Formula  Space group  System  Functional  Remark  Lattice thermal conductivity at 200 K [W/(m K)]  Lattice thermal conductivity at 400 K [W/(m K)]  Lattice thermal conductivity at 600 K [W/(m K)]
4H-SiC  -  Er incorporated on the Si sublattice (Er<sub>Si</sub>), 4H, Si(k) site, q = -1, defect concentration 1×10²⁰ cm⁻³, free-carrier scattering neglected, directionally averaged  HSE06 (partly with r²SCAN force constants) + T-matrix and Boltzmann transport  the same calculation in r2SCAN missed its lab check on dopants that give free carriers; the defect's scattering is probably a little low; from a small supercell, whose images affect the defect strongly  178  112  84.6
α-Ga<sub>2</sub>O<sub>3</sub>  R-3c  P incorporated on the Ga sublattice (P<sub>Ga</sub>), charge state 0, defect concentration 1×10²⁰ cm⁻³, orientational average  HSE06 (partly with r²SCAN force constants) + T-matrix and Boltzmann transport  the same calculation in r2SCAN missed its lab check  19.9  9.56  6.49
cubic diamond (C)  -  substitutional Pd atom (Pd<sub>C</sub>), +2 charge state, 1 × 10²⁰ defects per cm³, excluding phonon scattering by free carriers  r²SCAN + T-matrix and Boltzmann transport  this method missed its lab check on dopants that give free carriers  713  495  434
MgO  -  Fe interstitial (Fe<sub>i</sub>), charge state +2, 4 unpaired electrons, free-carrier scattering neglected, defect concentration 1 × 10²⁰ cm⁻³  r²SCAN + T-matrix and Boltzmann transport  this method missed its lab check on dopants that give free carriers; the defect's scattering is probably a little low; leaves out scattering by the defect's spin or reorientation; rough, as an atom is too loosely held to be harmonic  39.6  25.2  18.0
zinc-blende GaAs  F-43m  B on Ga's site, neutral, 1e20 defects/cm³  r²SCAN + T-matrix and Boltzmann transport  this method missed its lab check  44.8  23.6  15.8